{"compound": "bare Ru(0001)", "system": "tricarbonyl(1,3-cyclohexadiene)ruthenium adsorbed on a full inhibitor layer of butanethiol (bound by BuSH → C4H9S* + ½ H2; 5.7 per nm²), less one molecule per cell,, 1.57 nm² cell, gas at 10 Pa", "method": "transition-state theory on optB88-vdW//r2SCAN+rVV10", "remark": "not checked against measurements; with estimated vibrations", "lg θ_eq for molecular adsorption at 250 °C, with no reactions considered": -8.7}
{"compound": "clean W(110)", "system": "HfCl4 adsorbed on a full inhibitor layer of hexanethiol (bound by HexSH → C6H13S* + ½ H2; 6.1 per nm²), less one molecule per cell,, lateral cell area 1.48 nm², under 10 Pa of gas", "method": "transition-state theory on optB88-vdW//r2SCAN+rVV10", "remark": "not checked against measurements; the reference layer relaxed to a lower form; with estimated vibrations", "lg θ_eq for molecular adsorption at 250 °C, with no reactions considered": -7.2}
{"compound": "methylated a-SiO₂ slab modeling SiOCH, bearing 2.8 Si-CH₃ groups and 1.4 OH groups per nm²", "system": "p-toluidine adsorbed, lateral cell area 1.45 nm², under 10 Pa of gas", "method": "transition-state theory on optB88-vdW//r2SCAN+rVV10", "remark": "not checked against measurements; one patch of a glass that a learned potential made; the slab may have a lower form", "lg θ_eq for molecular adsorption at 250 °C, with no reactions considered": -2.8}
{"compound": "amorphous Si₃N₄ with 4.3 NH₂ and 4.3 NH per 100 Å² of surface", "system": "pivalic acid adsorbed, lateral cell area 1.16 nm², under 10 Pa of gas", "method": "transition-state theory on HSE06-D3(BJ)//r2SCAN+rVV10", "remark": "not checked against measurements; one patch of a glass that a learned potential made; the slab has a lower form", "lg θ_eq for molecular adsorption at 250 °C, with no reactions considered": -3.6}
{"compound": "OH-terminated amorphous HfO₂ (6.7 OH nm⁻²)", "system": "benzotriazole adsorbed, lateral cell area 1.19 nm², under 10 Pa of gas", "method": "transition-state theory on rev-vdW-DF2//r2SCAN+rVV10", "remark": "not checked against measurements; one patch of a glass that a learned potential made", "lg θ_eq for molecular adsorption at 250 °C, with no reactions considered": -1.8}
{"compound": "bare TiN(100) slab", "system": "TiCl4 adsorbed on a full inhibitor layer of aniline (bound by aniline → C6H6N* + ½ H2; 4.5 per nm²), lateral cell area 1.78 nm², under 10 Pa of gas", "method": "transition-state theory on r2SCAN+rVV10", "remark": "not checked against measurements; its electronic state is in doubt; the adsorbed precursor has a lower state, perhaps behind a barrier; with estimated vibrations", "lg θ_eq for molecular adsorption at 250 °C, with no reactions considered": -8.9}
{"compound": "clean Mo(110)", "system": "Mo(CO)6 adsorbed on a full inhibitor layer of bis(dimethylamino)dimethylsilane (bound by SiMe2(NMe2)2 → SiC6H17N2* + ½ H2; 2.0 per nm²), less one molecule per cell,, lateral cell area 1.54 nm², under 10 Pa of gas", "method": "transition-state theory on r2SCAN+rVV10", "remark": "not checked against measurements; with estimated vibrations", "lg θ_eq for molecular adsorption at 250 °C, with no reactions considered": -9.4}
{"compound": "amorphous Al2O3 with 7.2 OH per nm², carrying the product of O-H* + RuO4 → O-RuO3(OH)*", "system": "H2 adsorbed, 1.11 nm² cell, gas at 10 Pa", "method": "transition-state theory on optB88-vdW//r2SCAN+rVV10", "remark": "not checked against measurements; one patch of a glass that a learned potential made; the slab has a lower form", "lg θ_eq for molecular adsorption at 250 °C, with no reactions considered": -7.4}